Simulation summary

Q: What does transition-state theory on optB88-vdW//r2SCAN+rVV10 give for the reaction MoO2Br2 → MoO2Br2* (in which the surface's Si-N bond parts) at a full inhibitor layer of acetylacetone (enol) (bound by Hacac + NH2* → C5H7O2* + NH3; 3.4 per nm²), less one molecule per cell, on non-crystalline Si3N4 with 4.3 surface NH2 and 4.3 surface NH per square nanometer (1.16 nm² cell, gas at 10 Pa) (remark: not checked against measurements; an unconfirmed saddle; its edge-sharing tetrahedra may be unusually reactive; one patch of a glass that a learned potential made; the slab has a lower form; with estimated vibrations)?
A: The log10 of the rate constant of the reaction from the adsorbed state in s⁻¹ (400 °C) is -1.9.

Task: estimate the r2SCAN-D4//ωB97X-D3(BJ) result for the gas-phase dissociative ionization e⁻ + OsMe2 → OsMe + CH3⁺ + 2 e⁻ (remark: not checked against measurements).
Answer: thermochemical threshold energy at 0 K 12.86 eV

Q: What does RPBE + defect scattering theory give for Cl on Al's site in Al3Nb in I4/mmm (the 2b Al site, D022 structure) (remark: not checked against measurements; only the initial slope, as a whole at.% may add far less; may not be converged with the cell's size)?
A: The residual resistivity in the dilute limit (averaged over directions) is 109 μΩ cm per at.%.

Q: What does rev-vdW-DF2 give for the reaction Al(CH3)3* → Al(CH3)2* + CH3* on Al/Ni-terminated NiAl(110) precovered with 7.5 CH3 per nm² (0.94 nm² cell) (remark: this method missed its lab check on clean surfaces' barriers; the barrier may be too high, as the path starts above the reactants' lowest state; the saddle has no imaginary mode on a rigid slab; it binds differently on the clean surface)?
A: The energy of the transition state less that on the clean surface, both relative to the gas is 1.33 eV.

Task: estimate the LAK on r2SCAN geometries result for an O atom (bonded to 3 Ga; 3.35 Å from the defect) at interstitial H (charge +1; as a hydroxyl; nearest metals In at 2.5 Å, Ga at 2.5 Å, In at 2.6 Å, Ga at 3.0 Å and Ga at 3.0 Å) in a-InGaZnO (In:Ga:Zn = 1:2:1) (remark: such values missed their lab check; a learned potential made the glass; includes a lasting rearrangement of the glass).
Answer: quadrupole coupling C_Q of ¹⁷O 5.04 MHz

Task: estimate the ωB97M-V//ωB97X-D3(BJ) result for gas-phase dissociative attachment (e + HfCl2(NH3) → NH3 + HfCl2⁻) (remark: not checked against measurements; spin-contaminated).
Answer: thermochemical threshold energy at 0 K -0.49 eV

Task: estimate the r2SCAN-D4//ωB97X-D3(BJ) result for the gas-phase dissociative ionization e⁻ + ZrCl(NMe2)2 → Zr(NMe2)2 + Cl⁺ + 2 e⁻ (remark: not checked against measurements; a ground state's spin is unsure).
Answer: thermochemical threshold energy at 0 K 18.52 eV

Q: What does LAK on r2SCAN geometries give for crystalline silicon (Fd-3m) with 7.7×10²⁰ cm⁻³ of bismuth impurities occupying 1.56% of the lattice sites (periodic array of neutral dopants, at the undoped r2SCAN lattice, no spin-orbit coupling) (remark: not checked against measurements)?
A: The Fermi level above the conduction band edge is 0.213 eV.

Task: estimate the r2SCAN meta-GGA result for an O atom (bonded to 1 In, 1 Ga and 1 Zn at 1.80 to 2.13 Å) in a-InGaZnO (In:Ga:Zn = 2:2:1) (defect-free, quenched sample 6) (remark: such values missed their lab check; a learned potential made the glass).
Answer: quadrupole coupling C_Q of ¹⁷O 5.06 MHz and field-gradient asymmetry η 0.28

Q: What does transition-state theory on r2SCAN on r2SCAN+rVV10 geometries give for one triplet O2 molecule in organosilicate glass (SiCOH) with one methyl group to each Si (modelled as Si22C22O33H66) (remark: not checked against measurements; the glass is a bond-switching model; the search can miss sites where the gas takes an electron or reacts; uncertain by an order of magnitude or more; a real film may be far more permeable; in some cells a lower path may be missing, or what the saddle joins is unconfirmed, or the barrier is only a lower bound for its path, or the top is approximate, as no saddle converged, or the gas only turns or shifts at the saddle, or one of the path's saddles is unconfirmed, so the barrier may be too low)?
A: The log10 of the permeability in mol/(m s Pa) (dilute gas, 25 °C, median over 5 cells) is -19.5, the log10 of the permeability in mol/(m s Pa) (dilute gas, 200 °C, median over 5 cells) is -17.6 and the log10 of the permeability in mol/(m s Pa) (dilute gas, 400 °C, median over 5 cells) is -16.6.

Q: What does PBE0-D3(BJ) give for gaseous Sc(N(CH3)2)3?
A: The Sc-N distance (centre to ligand) is 2.004 Å, the intrinsic atomic orbital charge on the central Sc is 1.33 e and the Bader charge on the central Sc is 1.96 e.

Q: What does B3LYP-D4/C-PCM give for TS2 for cleavage of the Si–Ge bond of the SiGe model cluster SiH(GeH3)F-GeH3 by HF in water (3 further explicit waters, etchant at 1 mol/L, associative path; at this point: Si-Ge breaks)?
A: The Si-Ge distance (bond to the leaving group) is 2.944 Å and the magnitude of the imaginary frequency is 87 cm-1.